r²SCAN with independent particles and HSE06's gap, at 589 nm gives BaGa2GeSe6 (space group P1) (gap: HSE06, wavelength: 589, thickness: 500) a refractive index at 589 nm (for photon energies below the direct gap) of 2.73 and a double refraction at 589 nm (if that is longer than the direct-gap wavelength) of 0.109.
r²SCAN with independent particles and HSE06's gap, at 589 nm predicts that Y2TiWO8 (space group C2) (gap: HSE06, wavelength: 589, thickness: 500) has a refractive index at 589 nm (for photon energies below the direct gap) of 2.17 and a double refraction at 589 nm (if that is longer than the direct-gap wavelength) of 0.126.